First-principles data

Ti₃ZnCN in No. 164 by r2SCAN → electronic density of states near the Fermi level (within about 0.4 eV) 0.438 states/eV per atom
Sc₂O₂ClBr in No. 25, ultrathin sheet, 3L by HSE06+D3 → mean NN distance 2.245 angstrom, geometric thickness (center to center of the outermost atoms) 23.02 angstrom, mean layer spacing 8.680 angstrom
Ge₆SSe₃Te₂ in No. 1, substitutional Bi on the Te site (site 2 of 2), 1/8 substitution by LDA → theoretical ε(lowest unoccupied) − ε(highest occupied) 0.000 eV
InTeS in Cmcm, (001) surface, 14.2 Å film by LDA → surface energy per unit area 0.3 J/m^2
andalusite (Al₂SiO₅), substitutional Sb on the Si site, 1/4 substitution by MS2 → net μ_spin per cell 1 μB
SrCa₃Sc₂Ag₈Ge₆ in No. 42 by r2SCAN → mean interatomic distance between strontium and its 12 nearest neighbouring atoms 3.339 angstrom
Hf₃Zr₂C₃N₂ in No. 1, neutral antisite Hf on the Zr sublattice (site 1 of 2), 30-atom simulation cell by HSE12s → electronic density of states near the Fermi level (within about 0.4 eV) 0.182 states/eV per atom
Ba2MgAg7 in P-4m2, neutral Mg-on-Ba antisite, 30-atom cell, from the pure elements by r2SCAN+SOC (remark: doubtful: it includes the strain energy of another functional's geometry) → defect formation enthalpy ΔHf 1.8 eV
Ta3WCu4Al4 in Cm, neutral Ta vacancy (next to 7 Al, 5 Cu and 4 Ta), 36-atom cell, from the pure elements by r2SCAN → defect formation enthalpy ΔHf 3.4 eV
Cd2Zn2Se3Te in Pm, Tl substituting for Cd (next to 4 Se), 12.5% Tl by vdW-DF2 → net μ_spin per cell 0.926 μB, maximum atom-resolved spin moment 0.156 μB
PdAl₃(100) in No. 62, t_film = 10.1 Å by r2SCAN (remark: doubtful: the cells may differ in a second way, such as a distortion that only some of them made, so their differences needn't come from the stated change) → vacuum work function 4.5 eV
Nb₃S₄ in No. 176, substitutional F on the S site (6-fold site), 1/16 substitution by r2SCAN → electronic density of states near the Fermi level (within about 0.4 eV) 0.407 states/eV per atom
TiCoSn in No. 62, substitutional Pb on the Sn site, 1/8 substitution by HSE06 (remark: doubtful: it includes the strain energy of another functional's geometry) → substitution energy E_sub 0.8 eV
Ba4PBiO in I4mm, (100) surface, 12.8 Å film by MACE-MPA-0 (machine-learned potential) → surface energy per unit area 0.4 J/m^2
Ca₂Pd₂Bi(100) in No. 15, t_film = 4.9 Å by r2SCAN+SOC (remark: doubtful: it includes the strain energy of another functional's geometry) → surface energy per unit area 0.9 J/m^2
ordered GaTe₀.₃₇₅Se₀.₆₂₅ in No. 6, neutral native Te interstitial, 32-atom supercell, referenced to the pure elements by HSE06+D3(BJ) (remark: doubtful: it includes the strain energy of another functional's geometry) → defect formation enthalpy ΔHf 1.7 eV